Calculated properties

When Pbam Y4C5(010) on P63/mmc BN(0001), fit 2 is calculated with r²SCAN+rVV10, the shortest distance across is 1.67 Å and the interface dipole is 0.529 eV.
We ran r²SCAN+rVV10 on Im-3m W(110) on Pnma YAlO3(001), fit 3 and found that its shortest distance across is 2.00 Å and its interface dipole is 1.45 eV.
When a film of Mn5Ge3(0001) on SnS2(0001) is calculated with r²SCAN+rVV10, the shortest distance across is 2.26 Å and the interface dipole is -2.27 eV.
We ran r²SCAN+rVV10 on a film of ZrPtGe(001) on CaO(100), lattice match 2 and found that its shortest distance across is 2.07 Å and its interface dipole is 2.68 eV.
When a film of Ti(10-11) on ZnRh2O4(111) is calculated with r²SCAN+rVV10, the shortest distance across is 1.85 Å and the interface dipole is 0.371 eV.
We ran r²SCAN+rVV10 on a film of TiN(100) on AlGaN2(010) [wurtzite (10-10)], lattice match 2 and found that its shortest distance across is 1.96 Å and its interface dipole is -1.48 eV.
We ran r²SCAN+rVV10 on P6/mmm YSi2(10-11) on P63mc AlN(10-10), fit 2 and found that its shortest distance across is 1.80 Å and its interface dipole is 0.382 eV.
When a film of BeSe(110) on AlAsO4(01-12) is calculated with r²SCAN+rVV10, the shortest distance across is 1.45 Å.
We ran r²SCAN+rVV10 on Fm-3m Pt(111) on F-43m ZnTe(111)A, fit 4 and found that its shortest distance across is 2.50 Å and its interface dipole is 0.806 eV.
We ran r²SCAN+rVV10 on a film of SmRh(100) on Si(100) and found that its shortest distance across is 2.25 Å and its interface dipole is -0.688 eV.
We ran r²SCAN+rVV10 on a film of Al(100) on AgLaOS(001), lattice match 4 and found that its shortest distance across is 2.21 Å and its interface dipole is -0.959 eV.
When a film of CaI2(0001) on SrBi2Ta2O9(100) is calculated with r²SCAN+rVV10, the shortest distance across is 2.34 Å.
We ran r²SCAN+rVV10 on a film of Ti2GaN(10-10) on InSb(110) and found that its shortest distance across is 2.69 Å and its interface dipole is -0.522 eV.
We ran r²SCAN+rVV10 on a film of Pt(111) on MgWO4(010) and found that its shortest distance across is 2.28 Å and its interface dipole is 1.28 eV.
When a film of Cr(110) on B6P(10-11) is calculated with r²SCAN+rVV10, the shortest distance across is 2.28 Å and the interface dipole is -1.00 eV.
When Fm-3m Ni(100) on Fm-3m MgS(100) is calculated with r²SCAN+rVV10, the shortest distance across is 2.24 Å and the interface dipole is 2.25 eV.
We ran r²SCAN+rVV10 on a film of LaRh(010) on BaSnO3(110), lattice match 2 and found that its shortest distance across is 2.15 Å and its interface dipole is -1.38 eV.
We ran r²SCAN+rVV10 on a film of Co2MnSi(111) on Li2S(111) and found that its shortest distance across is 2.23 Å and its interface dipole is 1.97 eV.
When Fd-3m NdPt2(110) on P-4m2 InGaP2(112) [zincblende (110)] is calculated with r²SCAN+rVV10, the shortest distance across is 2.30 Å and the interface dipole is -0.483 eV.
We ran r²SCAN+rVV10 on a film of MgSb2O6(001) on trigonal SiO2(01-11), lattice match 2 and found that its shortest distance across is 1.66 Å.
We ran r²SCAN+rVV10 on a film of tetragonal MoO2(101) on AlGaN2(100) [wurtzite (11-20)] and found that its shortest distance across is 1.77 Å and its interface dipole is -0.442 eV.
When a film of Nb5Se4(100) on BeTe(110) is calculated with r²SCAN+rVV10, the shortest distance across is 2.33 Å and the interface dipole is -0.0944 eV.
When a film of IrO2(101) on CaGeN2(101) is calculated with r²SCAN+rVV10, the shortest distance across is 1.93 Å and the interface dipole is 2.55 eV.
When a film of Ti3O(0001) on GaSb(110), lattice match 3 is calculated with r²SCAN+rVV10, the shortest distance across is 2.54 Å and the interface dipole is 0.693 eV.